At the DFT-r2SCAN level, one added water molecule, intact or split into two hydroxyls, in amorphous Ga-Zn oxide (Ga:Zn = 1:2) (Fermi level at the conduction band minimum, against water vapour) (remark: a learned potential made the glass; not checked against measurements, and a related check on crystals missed; without dispersion) shows a standard deviation of the formation energy over sites neighboring voids, charge state 0, as two OH groups of 0.37 eV and a SD of ΔH_f over void-adjacent sites, q = 0, molecule intact of 0.22 eV.
According to DFT-r2SCAN, molecular N2 at an interstitial site in a-Ga-Zn-O (Ga:Zn atomic ratio 5:1) (Fermi level at the conduction band minimum, against N2 gas) (remark: a learned potential made the glass; not checked against measurements; without dispersion) has a standard deviation of the energy of formation at charge 0 across sites neighbouring voids of 0.35 eV.
At the DFT-r2SCAN level, molecular N2 at an interstitial site in a-Ga-Zn-O (Ga:Zn atomic ratio 1:5) (Fermi level at the conduction band minimum, against N2 gas) (remark: a learned potential made the glass; not checked against measurements; without dispersion) shows a standard deviation of the energy of formation at charge 0 across sites neighbouring voids of 0.35 eV.